Simulation summary

w-AlN:Sc with Sc at 29.2% of cation sites, stress-free, one quasi-random Al34Sc14N48 cell, single domain | r2SCAN+rVV10 | elastic tensor component C11: 323 GPa | elastic tensor component C12: 149 GPa | elastic tensor component C13: 132 GPa | elastic tensor component C33: 234 GPa | elastic tensor component C44: 104 GPa